Computed values

formula  space group  method  remark  max. atomic moment [μ_B]  saturation magnetization [T]  energetic preference for ferromagnetism over the lowest-lying alternative ordering [meV per magnetic atom]
Al₄TaV₃B₂O₁₆  P2/m  HSE06 hybrid DFT  the magnetic order is undecided  1.56  0.00  -1